Calculated properties

formula	system	theory	remark	mean QTAIM (Bader) atomic charge in the starting surface, surface Ti subsequently bonded to 1 added S [e]	avg. Bader partial charge, surface Ti carrying 1 added S, after modification [e]	mean d(Ti–O) of intact back bonds, pre-modification, surface Ti receiving 1 added S [Å]	dbb(Ti–O), mean over intact back bonds, after modification, surface Ti bonded to 1 added S [Å]
initially bare tetragonal SrTiO3(001), TiO2-ended, after replacing 7.4 O per nm² by S	1.21 nm² cell	r2SCAN+rVV10	a rebuilt layer, which a real surface needn't reach	2.31	2.24	1.931	1.921